Computed values

* YInN2 (R-3m): DFT (r2SCAN) formation energy -0.9 eV per atom
* PdCsF₆ (R3̄): DFT (r2SCAN) formation energy -1.8 eV per atom
* Na₂Ni(SeO₄)₂·2H₂O (P1̄): r2SCAN+U+rVV10 formation energy -1.3 eV per atom
* HgIr₂Ca₂ (Immm): DFT (r2SCAN) formation energy -0.4 eV per atom
* EuIr3P (I4/mmm): DFT (r2SCAN) formation energy -0.7 eV per atom
* NiFeSb₂ (P3̄m1): r2SCAN+rVV10 formation energy -0.1 eV per atom
* cesium strontium iodide (Cmcm): DFT (r2SCAN) formation energy -1.9 eV per atom
* SbSeOF7 (P21/m): r2SCAN+D4 formation energy -2.1 eV per atom
* AlAuSe₂ (I4̄2d): DFT (PBE) formation energy -0.5 eV per atom
* NiVSi (Pnma): DFT (r2SCAN) formation energy -0.6 eV per atom
* LiGe₂N₃ (Cmc2₁): hybrid DFT (HSE06) formation energy -0.4 eV per atom
* AlBaCsF₆ (P3m1): hybrid DFT (HSE06) formation energy -3.7 eV per atom